## BaGe3O4 (P-62c)
MACE-MPA-0 (machine-learned potential) results
elastic stiffness coefficient c44: 24.87 GPa
VRH Poisson's ratio: 0.293

## Ta4Fe2NiPtSn4 (I-4, tetragonal)
MACE-MPA-0 (machine-learned potential) results
elastic stiffness coefficient c44: 56.67 GPa
VRH Poisson's ratio: 0.357
polycrystalline longitudinal sound velocity: 4.837 km s⁻¹
polycrystalline transverse sound velocity: 2.280 km s⁻¹
θD^el: 290.0 K

## LaMnIn5 (P4/mmm, tetragonal)
PET-OMat-S (machine-learned potential) results
elastic stiffness coefficient c44: 29.48 GPa
VRH Poisson's ratio: 0.281
polycrystalline longitudinal sound velocity: 3.482 km s⁻¹
polycrystalline transverse sound velocity: 1.921 km s⁻¹
θD^el: 216.8 K

## Y2Hf3NbRh6 (I4mm, tetragonal)
PET-OMat-S (machine-learned potential) results
elastic stiffness coefficient c44: 35.10 GPa
VRH Poisson's ratio: 0.390
polycrystalline longitudinal sound velocity: 3.987 km s⁻¹
polycrystalline transverse sound velocity: 1.692 km s⁻¹
θD^el: 215.7 K